DFT results

formula, space group, functional, bulk modulus [GPa]
CrMnNaO4, "Imma, orthorhombic", r2SCAN+U, 149
YCaH4, "P4/mmm, tetragonal", r²SCAN, 63
C26H26O2N10S14, "P-1, triclinic", r2SCAN+D4, 12
CuLuO3, "P6_122, hexagonal", r2SCAN+U, 169
MnVO3, Cc, r2SCAN+U, 173
Mn23Re6, "Fmm2, orthorhombic", r²SCAN, 111
MnP-type IrSi, Pnma, r²SCAN, 228
Fe4TaTi3Sb4, "P-43m, cubic", r²SCAN, 117
Cu4Lu4O9, "P2_1/m, monoclinic", r2SCAN+U, 131
Bi2UO6, P-3m1, r2SCAN+U, 162
BiAlB2O6, "C2, monoclinic", r²SCAN, 29
Sc9O3N7, "Cm, monoclinic", r²SCAN, 183
ZnRh4Hf10, "I4/mmm, tetragonal", r²SCAN, 148
Be3Ni6MnSi2, "P4/nmm, tetragonal", r²SCAN, 195
CuPd5V4, "P4/m, tetragonal", r²SCAN, 162
Mg2SbI, "I-42d, tetragonal", r2SCAN+rVV10, 27